Simulation summary

[r²SCAN] orthorhombic PdAu4In2 (space group Cmmm, no. 65), substitutional cadmium impurity at the indium site, substitution level 1/8: lattice constant a = 7.757 Å, lattice constant b = 8.664 Å, lattice constant c = 4.015 Å, mean distance from the doped site to its 10 nearest neighbours = 2.922 Å, change in volume per atom = -0.240 %
[r²SCAN] GaAl3As4 (space group I-42m), Sn substituting for Al (site 1 of 2), 1 in 15: lattice constant a = 5.695 Å, lattice constant c = 11.40 Å, mean distance from the doped site to its 4 nearest neighbours = 2.611 Å, change in volume per atom = 1.193 %
[r2SCAN+D3(BJ)] hexagonal TiTe2 (titanium ditelluride) (space group P63mc, no. 186): lattice constant a = 3.762 Å, lattice constant c = 13.46 Å
[r²SCAN] Zr6MnSi2 (space group P-62m): lattice constant a = 7.478 Å, lattice constant c = 3.587 Å
[r²SCAN] scheelite-type CsTcO4 (space group I41/a): lattice constant a = 6.019 Å, lattice constant c = 14.02 Å, density = 3.856 g/cm³, mean distance to the nearest neighbour = 1.942 Å, shortest distance between two atoms = 1.711 Å
[r²SCAN] rhombohedral Hf2CSe (space group R3m, no. 160): lattice constant a = 3.415 Å, lattice constant c = 18.80 Å
[r2SCAN+D3(BJ)] monoclinic Zr4S5SeTe2 (space group Pm, no. 6): lattice constant a = 9.056 Å, lattice constant b = 3.764 Å, lattice constant c = 9.077 Å, density = 4.615 g/cm³, mean distance to the nearest neighbour = 2.610 Å, β of the conventional cell = 91.89 °
[GGA-PBEsol] rhombohedral AcOH (space group R-3m, no. 166): lattice constant a = 4.163 Å, lattice constant c = 20.62 Å, density = 7.856 g/cm³, mean distance to the nearest neighbour = 2.538 Å, shortest distance between two atoms = 2.486 Å
[r²SCAN] NiAs-type titanium monoselenide (space group P63/mmc, no. 194), substitutional molybdenum impurity at the titanium site, substitution level 1/18: lattice constant a = 3.428 Å, lattice constant c = 6.729 Å, mean distance from the doped site to its 6 nearest neighbours = 2.616 Å, change in volume per atom = -0.190 %
[r²SCAN] YSc2In3Se6 (space group C2/m): lattice constant a = 6.925 Å, lattice constant b = 11.98 Å, lattice constant c = 8.008 Å
[r²SCAN] tetragonal LaYAgAl (space group P4mm, no. 99), substitutional indium impurity at the aluminum site, substitution level 1/8: lattice constant a = 3.634 Å, lattice constant c = 7.815 Å, mean distance from the doped site to its 13 nearest neighbours = 3.401 Å, change in volume per atom = 0.818 %
[r²SCAN] monoclinic Ca3Zn8In3 (space group C2/m, no. 12): lattice constant a = 13.94 Å, lattice constant b = 9.796 Å, lattice constant c = 4.376 Å
[r2SCAN+D3(BJ)] 3R-TaSe2 (space group R3m), Bi substituting for Ta, 25% Bi: lattice constant a = 3.605 Å, lattice constant c = 19.31 Å, mean distance from the doped site to its 6 nearest neighbours = 2.854 Å, change in volume per atom = 9.380 %
[r²SCAN] tetragonal HfTiAg2 (space group P4mm, no. 99), substitutional niobium impurity at the hafnium site, substitution level 1/8: lattice constant a = 3.342 Å, lattice constant c = 6.444 Å, mean distance from the doped site to its 14 nearest neighbours = 3.064 Å, change in volume per atom = -0.587 %
[r²SCAN] trigonal Na2ZrF6 (sodium hexafluorozirconate) (space group P-31m, no. 162): lattice constant a = 5.459 Å, lattice constant c = 4.815 Å
[HSE] rhombohedral K3MoO3F3 (space group R3, no. 146): lattice constant a = 6.249 Å, lattice constant c = 15.49 Å
[r²SCAN] Zr5Ag (space group P4/mmm): lattice constant a = 3.207 Å, lattice constant c = 12.97 Å
[r²SCAN] Si3C4 (space group Imm2), B substituting for C (site 6 of 8), 6.25% B: lattice constant a = 2.959 Å, lattice constant b = 3.040 Å, lattice constant c = 31.07 Å, mean distance from the doped site to its 4 nearest neighbours = 1.891 Å, change in volume per atom = 1.753 %
[r²SCAN] tetragonal V2Pd9Ni (space group P4/mmm, no. 123), substitutional silver impurity at the palladium site (site 2 of 4), substitution level 1/36: lattice constant a = 3.859 Å, lattice constant c = 11.67 Å, mean distance from the doped site to its 12 nearest neighbours = 2.778 Å, change in volume per atom = 0.448 %
[r²SCAN] Nb2Rh2InSb (space group I-42d): lattice constant a = 6.162 Å, lattice constant c = 12.35 Å, density = 8.900 g/cm³, mean distance to the nearest neighbour = 2.656 Å, shortest distance between two atoms = 2.637 Å
[r²SCAN] orthorhombic Ga8P3As3Sb2 (space group Amm2, no. 38): lattice constant a = 4.034 Å, lattice constant b = 8.074 Å, lattice constant c = 22.75 Å
[r²SCAN] Heusler ZrNi2Sn: lattice constant a = 6.265 Å, density = 8.839 g/cm³, mean distance to the nearest neighbour = 2.713 Å, shortest distance between two atoms = 2.713 Å [lab value: a = 6.27 Å (MnCu2Al type (Heusler), X-ray powder diffraction), density = 8.82 g/cm³ (MnCu2Al type (Heusler), X-ray density, X-ray powder diffraction)]
[GGA-PBEsol] tetragonal PdCr2Te4 (space group I41/amd, no. 141), substitutional manganese impurity at the chromium site, substitution level 1/8: lattice constant a = 7.838 Å, lattice constant c = 11.06 Å, mean distance from the doped site to its 6 nearest neighbours = 2.661 Å, change in volume per atom = -0.235 %
[GGA-PBEsol] TiCo2Ga (space group Fm-3m), Sc substituting for Ti, 1 in 8: lattice constant a = 5.768 Å, mean distance from the doped site to its 8 nearest neighbours = 2.553 Å, change in volume per atom = 0.787 %